Task: estimate the GGA-PBEsol result for rhombohedral Bi1 Sb1 Se4 Sn1 [R3m] (uniaxial strain ∥ [0001]: +2%).
Answer: DOS near EF (about ±0.2 eV) 0.350 states/eV per atom, E_strain 0.950 meV per atom and σ_uniaxial (tensile > 0) 0.379 GPa

Task: estimate the GGA-PBEsol result for In2AlAs2Sb [P3m1] (at 1 GPa).
Answer: average volume per atom 28.0 Å³ per atom

Task: estimate the AM05 result for rhombohedral Al1 In1 O3 [R3m] ((11-20) in-plane biaxial strain of -3%).
Answer: average volume per atom 10.8 Å³ per atom

Task: estimate the DFT-LDA result for trigonal ordered Sn₀.₂₅Si₀.₂₅Ge₀.₅ [P3m1].
Answer: DOS at EF 0.090 states/eV per atom

Task: estimate the r2SCAN+rVV10 result for Mo3WSe8 [Imm2].
Answer: average volume per atom 20.7 Å³ per atom

Task: estimate the r²SCAN result for tetragonal C1 Ge2 Si2 Sn1 [I-4m2] ((001) in-plane biaxial strain of +1.6%, no out-of-plane cell relaxation) (remark: doubtful).
Answer: DOS near EF (about ±0.2 eV) 0.195 states/eV per atom and E_strain 5.925 meV per atom

Task: estimate the rev-vdW-DF2 result for trigonal N1 Sb1 Si1 Sn1 [P3m1].
Answer: average volume per atom 25.3 Å³ per atom

Q: What does HSE06@PBE give for KMgF₃ fluoroperovskite?
A: The calculated bandgap is 9.19 eV.